According to r2SCAN meta-GGA, GdBeScO4 in Pnma (remark: the magnetic order is undecided) has a largest atom-resolved magnetic moment of 6.84 Bohr magnetons, a μ<sub>0M</sub> of 1.06 T and an energy gain of the FM state over the most stable alternative spin configuration of 0.0 meV per magnetic atom.
At the r2SCAN meta-GGA level, VCrFeCo3 in P3m1 shows a largest atom-resolved magnetic moment of 3.10 Bohr magnetons, a μ<sub>0M</sub> of 1.61 T, an absolute value of the spin polarization at E<sub>F</sub> of 66 % and an energy gain of the FM state over the most stable alternative spin configuration of 72 meV per magnetic atom.
At the r2SCAN+rVV10 level, Ti2CBi in C2/m (remark: the magnetic order is undecided) shows a largest atom-resolved magnetic moment of 0.19 Bohr magnetons, a μ<sub>0M</sub> of 0.01 T, an absolute value of the spin polarization at E<sub>F</sub> of 0.00 % and an energy gain of the FM state over the most stable alternative spin configuration of -1 meV per magnetic atom.
According to r2SCAN+U, BiFe2O5 in Pbam has a largest atom-resolved magnetic moment of 3.89 Bohr magnetons, a μ<sub>0M</sub> of 0.00 T and an energy gain of the FM state over the most stable alternative spin configuration of -100.3 meV per magnetic atom.
At the r2SCAN meta-GGA level, Ga<sub>14</sub>TcSiN<sub>16</sub> in Cm shows a largest atom-resolved magnetic moment of 2.66 Bohr magnetons, a μ<sub>0M</sub> of 0.00 T and an energy gain of the FM state over the most stable alternative spin configuration of -6 meV per magnetic atom.
According to r2SCAN meta-GGA, U<sub>5</sub>Ge<sub>3</sub> in I4/mcm has a largest atom-resolved magnetic moment of 2.78 Bohr magnetons, a μ<sub>0M</sub> of 1.09 T, an absolute value of the spin polarization at E<sub>F</sub> of 69 % and an energy gain of the FM state over the most stable alternative spin configuration of 55 meV per magnetic atom.
According to r2SCAN meta-GGA, RhTi<sub>3</sub>V<sub>4</sub>S<sub>14</sub> in P3 has a largest atom-resolved magnetic moment of 1.41 Bohr magnetons, a μ<sub>0M</sub> of 0.09 T and an energy gain of the FM state over the most stable alternative spin configuration of -20 meV per magnetic atom.
At the r2SCAN+U level, Sr<sub>4</sub>Co<sub>3</sub>IO<sub>12</sub> in R-3 shows a largest atom-resolved magnetic moment of 2.82 Bohr magnetons, a μ<sub>0M</sub> of 0.00 T and an energy gain of the FM state over the most stable alternative spin configuration of -155 meV per magnetic atom.